[PBEsol] an α-In2Se3-type monolayer of Al2Se2Te (Se-Al-Te-Al-Se from the bottom), in a form with sixfold metals and the middle anion centred (AbCaB), on its own relaxed lattice (remark: not checked against measurements; the gap closes away from the polar form, so it's sensitive to the k-mesh): energy relative to the polar phase = -130.13 meV per 5-atom cell
[LDA] α-In2Se3-like monolayer Ga2S3, in a form with both metals fourfold, on its own relaxed lattice (remark: not checked against measurements): energy relative to the polar phase = 123.86 meV per 5-atom cell
[r2SCAN+rVV10] an α-In2Se3-type monolayer of GaInS2Se (S-Ga-Se-In-S from the bottom), the polar form is the one with its fourfold metal below, in a form that is polar, but stacked as AbBaC, on the polar form's lattice (remark: not checked against measurements): energy relative to the polar phase = -1.49 meV per 5-atom cell
[r2SCAN] single-layer α-In2Se3-structured Al2SeTe2 with atomic planes Se/Al/Te/Al/Te from the bottom up, centred-middle-anion AbCaB stacking, both metals sixfold, clamped to the polar lattice, referenced to the polar form with its fourfold metal below (remark: not checked against measurements): energy relative to the polar phase = 287.90 meV per 5-atom cell
[r2SCAN+rVV10] monolayer of GaInTe3 adopting the α-In2Se3 structure, layer sequence Te–In–Te–Ga–Te from top to bottom, reversed form, fourfold metal above, in the cell of the polar form with fourfold metal below (remark: not checked against measurements; the gap closes away from the polar form, so it's sensitive to the k-mesh; the reversed form is unstable): energy relative to the polar phase = 380.90 meV per 5-atom cell
[LDA] α-In2Se3-like monolayer Al2Se3, in a form with sixfold metals and the middle anion centred (AbCaB), on its own relaxed lattice (remark: not checked against measurements): energy relative to the polar phase = 56.21 meV per 5-atom cell
[r2SCAN] α-In2Se3-type monolayer of In2Se2Te (Se-In-Te-In-Se from the bottom), in a form that is polar, but stacked as AbBaC, on the polar form's lattice (remark: not checked against measurements): energy relative to the polar phase = 1.51 meV per 5-atom cell
[PBEsol] α-In2Se3-type monolayer of GaInSeTe2 with Te-Ga-Se-In-Te stacking from the bottom, also polar but AbBaC-stacked, relaxed at its own lattice parameter, the polar form meaning the one with its fourfold metal underneath (remark: not checked against measurements; the gap closes away from the polar form, so it's sensitive to the k-mesh): energy relative to the polar phase = 21.96 meV per 5-atom cell
[PBEsol] α-In2Se3-like monolayer In2Te3, in a form with sixfold metals and the middle anion off-centre, on the polar form's lattice (remark: not checked against measurements; the gap closes away from the polar form, so it's sensitive to the k-mesh): energy relative to the polar phase = 27.18 meV per 5-atom cell
[PBEsol] α-In2Se3-type monolayer of AlGaSe2Te with Se-Al-Te-Ga-Se stacking from the bottom, also polar but AbBaC-stacked, relaxed at its own lattice parameter, the polar form meaning the one with its fourfold metal underneath (remark: not checked against measurements; rough, as the gap is nearly or fully closed; the gap closes away from the polar form, so it's sensitive to the k-mesh; the polar form is unstable): energy relative to the polar phase = -29.19 meV per 5-atom cell
[r2SCAN] single-layer α-In2Se3-structured In2SeTe2 with atomic planes Se/In/Te/In/Te from the bottom up, also polar but AbBaC-stacked, relaxed at its own lattice parameter, the polar form meaning the one with its fourfold metal underneath (remark: not checked against measurements; rough, as the gap is nearly or fully closed): energy relative to the polar phase = 1.24 meV per 5-atom cell
[LDA] α-In2Se3-like monolayer Al2O3, in a form with sixfold metals and the middle anion off-centre, on its own relaxed lattice (remark: not checked against measurements): energy relative to the polar phase = -136.99 meV per 5-atom cell
[r2SCAN+rVV10] monolayer of AlInS3 adopting the α-In2Se3 structure, layer sequence S–In–S–Al–S from top to bottom, reversed form, fourfold metal above, in the cell of the polar form with fourfold metal below (remark: not checked against measurements): energy relative to the polar phase = 309.00 meV per 5-atom cell, electrostatic potential difference (top vacuum minus bottom vacuum) = 1.782 V
[r2SCAN+rVV10] single-layer α-In2Se3-structured In2SSe2 with atomic planes S/In/Se/In/Se from the bottom up, the polar form is the one with its fourfold metal below, in a form with sixfold metals and the middle anion off-centre, on its own relaxed lattice (remark: not checked against measurements): energy relative to the polar phase = -49.18 meV per 5-atom cell